1. Mg3CaGeN4 (Cm): DFT-r2SCAN volume 12.8 Å³/atom
2. BaSrLaBiO6 (Pc): DFT-r2SCAN volume 16.4 Å³/atom
3. Sn3RhV12 (Pmmm): DFT-r2SCAN volume 14.8 Å³/atom
4. BiRhPu (Pnma): DFT-r2SCAN volume 23.2 Å³/atom